Computed values

* ZnRh5Sc2B2 in P4/mbm, no. 127, neutral Rh on the Zn site (Rh_Zn), 40-site supercell: r2SCAN+SOC density of states within about 0.4 eV of the Fermi level 0.446 states/eV per atom
* ZnCo4Sc in F-43m, no. 216, neutral Zn-site vacancy (V_Zn), supercell size: 24 atoms, reference: pure elements: r2SCAN formation energy 2.12 eV